We ran r2SCAN+rVV10 with PBEsol's Born charges and ε∞ on rutile-structured TiO2 with Ti-site co-substitution of 1 Sc and 1 Ta per 16-f.u. supercell (lowest arrangement found, stress-free, space group Fmm2, the ideal rutile cell's axes a ≤ b, single domain at 0 K and fixed strain) (remark: this method missed its lab check; a very soft mode makes the permittivity uncertain along one axis; functionals disagree over twofold along one direction; functionals disagree on how polar it is; the cell is polar, so this may be a frozen ferroelectric's response; its symmetry isn't settled; undoped rutile TiO2 comes out much too soft) and found that its minimum eigenvalue of the total (electronic + ionic) dielectric tensor is 790, its middle eigenvalue of the static dielectric tensor is 2090 and its ε_static (largest eigenvalue) is 2930.